Calculated properties

compound  method  O-P distance in the transition state (breaking bond) [Å]  magnitude of the transition state's imaginary frequency (rigid slab) [cm-1]  net Bader charge on the adsorbate in the transition state [e]  zero-point correction to the forward barrier [eV]
PFO(ads) → PF(ads) + O(ads) on the Pt(111) surface  rev-vdW-DF2  2.26  231  -0.12  -0.04